Compound  System  Functional  Remark  E$_{seg}$^FS (substitutional site in bulk Al → most stable site on either fracture surface, negative = bound) [eV]
bismuth at the Σ5 (210)[001] symmetric tilt grain boundary in fcc aluminum  A = 0.89 nm² per solute  r²SCAN  not checked against measurements  -2.73